| crystal | case | theory | remark | result |
|---|---|---|---|---|
| Pd impurity at the Ti site of the TiSi(010)/Si(110) heterointerface | 1.59×10¹⁴ per cm² | HSE06 hybrid DFT | another sort of site lies lower; a nearly equal site gives another shift; the contact is strongly strained; an idealized interface; the same calculation in r2SCAN failed its lab check | energy difference ΔE for Si-site substitution in the first Si atomic layer, measured from the main interface site -0.83 eV; energy change on moving the impurity from the main interface site to the Ti site in the second atomic layer of TiSi -0.02 eV; site energy when replacing titanium in the interior of TiSi, with the main interface site taken as zero 0.80 eV |
| carbon impurity on the arsenic site at the Al(001)/GaAs(001) interface, arsenic-terminated | 1.56×10¹⁴ per cm² | r2SCAN meta-GGA | an idealized interface; this method failed its lab check on Si and Ge | site energy when replacing arsenic in the interior of GaAs, with the main interface site taken as zero 0.75 eV; energy at the As site in the seventh atomic layer of GaAs relative to the main interface site 0.65 eV; energy difference (As site in the 3rd atomic plane of GaAs minus main interface site) 0.35 eV; energy difference ΔE for As-site substitution in the first GaAs atomic layer, measured from the main interface site 0.00 eV |
| Mn_Al or Mn_Ga at the Al0.25Ga0.75N/GaN(0001) interface | 2.85×10¹⁴ per cm² | HSE06 hybrid DFT | - | site energy when replacing gallium in the interior of GaN, with the main interface site taken as zero 0.01 eV; energy difference (Ga site in the 3rd atomic plane of GaN minus main interface site) 0.01 eV; energy difference ΔE for Ga-site substitution in the first GaN atomic layer, measured from the main interface site 0.00 eV |
| Te in place of Si at the interface of SiO2 on Si(111), abrupt model | 1.95×10¹⁴ per cm² | HSE06 hybrid DFT | another sort of site lies lower; energies inside the oxide are probably several eV too high; a lone dopant may differ; an idealized interface; this method failed its lab check | ΔE vs. main interface site (Si site, Si interior) 0.50 eV; E_rel (substitutional, Si atomic layer 2, main interface site = 0) 0.13 eV; energy difference ΔE for Si-site substitution in the first Si atomic layer, measured from the main interface site 0.00 eV; ΔE(X_O, interface) vs. main interface site -1.41 eV; site energy when replacing silicon in the interior of SiO2, with the main interface site taken as zero 5.69 eV |
| Ti in place of Ni at the interface of NiGe(001) on Ge(001) | 1.03×10¹⁴ per cm² | r2SCAN meta-GGA | the contact is strongly strained; an idealized interface; this method failed its lab check | ΔE vs. main interface site (Ge site, Ge interior) 2.72 eV; energy to move the impurity from the main interface site to the Ni site in the fourth atomic layer of NiGe 0.21 eV; ΔE vs. main interface site (replacing Ni, NiGe atomic layer 5) 0.00 eV; site energy when replacing nickel in the interior of NiGe, with the main interface site taken as zero 1.18 eV |
| interstitial H at the TiSi(111)/Si(001) interface | 1.12×10¹⁴ per cm² | HSE06 hybrid DFT | an idealized interface; the same calculation in r2SCAN failed its lab check | energy of an interstitial in bulk Si relative to the main interface site 2.11 eV; energy of an interstitial at the interface relative to the main interface site 0.00 eV; E_rel of an interstitial in the TiSi interior vs. the main interface site 0.53 eV |
| beryllium substituted for germanium or silicon at the interface of Si0.75Ge0.25 grown on Si(110) | 1.19×10¹⁴ per cm² | r2SCAN meta-GGA | the alloy is an ordered stand-in | energy change on moving the impurity from the main interface site to the Ge site in the second atomic layer of Si0.75Ge0.25 0.04 eV; energy change on moving the impurity from the main interface site to the Si site in the second atomic layer of Si0.75Ge0.25 0.00 eV; site energy when replacing germanium in the interior of Si0.75Ge0.25, with the main interface site taken as zero -0.01 eV; site energy when replacing silicon in the interior of Si0.75Ge0.25, with the main interface site taken as zero -0.04 eV |
| interfacial As occupying an Ge-or-Si site in the PtSi(110)/Si0.5Ge0.5(111) contact | 1.25×10¹⁴ per cm² | r2SCAN meta-GGA | a nearly equal site gives another shift; a lone dopant may differ; an idealized interface; this method failed its lab check | energy difference ΔE for Si-site substitution in the first PtSi atomic layer, measured from the main interface site 0.00 eV; site energy when replacing silicon in the interior of PtSi, with the main interface site taken as zero 1.66 eV |
| substitutional Sb at the SiO2/Si(110) interface, Si site, graded interface model | 1.59×10¹⁴ per cm² | r2SCAN meta-GGA | another sort of site lies lower; a nearly equal site gives another shift; energies inside the oxide are probably several eV too high; an idealized interface; this method failed its lab check | site energy when replacing silicon in the interior of SiO2, with the main interface site taken as zero 5.44 eV |
| As substituting for Ge or Si at the CoSi2(001)/Si0.5Ge0.5(001) interface | 1.62×10¹⁴ per cm² | r2SCAN meta-GGA | a nearly equal site gives another shift; the contact is strongly strained; an idealized interface; this method failed its lab check | site energy when replacing silicon in the interior of Si0.5Ge0.5, with the main interface site taken as zero 0.81 eV; site energy when replacing germanium in the interior of Si0.5Ge0.5, with the main interface site taken as zero 0.73 eV; energy at the Ge site in the seventh atomic layer of Si0.5Ge0.5 relative to the main interface site 0.67 eV; energy difference (Si site in the 3rd atomic plane of Si0.5Ge0.5 minus main interface site) 0.44 eV; energy difference ΔE for Si-site substitution in the first Si0.5Ge0.5 atomic layer, measured from the main interface site 0.07 eV; energy difference ΔE for Ge-site substitution in the first Si0.5Ge0.5 atomic layer, measured from the main interface site 0.02 eV |
| N_As at the AlAs/GaAs(001) interface | 1.56×10¹⁴ per cm² | r2SCAN meta-GGA | - | site energy when replacing arsenic in the interior of GaAs, with the main interface site taken as zero 1.22 eV; energy at the As site in the seventh atomic layer of GaAs relative to the main interface site 1.22 eV; energy difference (As site in the 3rd atomic plane of GaAs minus main interface site) 1.24 eV; energy difference ΔE for As-site substitution in the first GaAs atomic layer, measured from the main interface site 0.56 eV; energy change on moving the impurity from the main interface site to the As site in the second atomic layer of AlAs 0.00 eV; site energy when replacing arsenic in the interior of AlAs, with the main interface site taken as zero 0.03 eV |
| substitutional In impurity (Ge or Si site) at the Ge-on-Si(110) interface | 1.59×10¹⁴ per cm² | r2SCAN meta-GGA | - | E_rel (substitutional, Ge atomic layer 2, main interface site = 0) 0.00 eV; ΔE vs. main interface site (Ge site, Ge interior) -0.04 eV |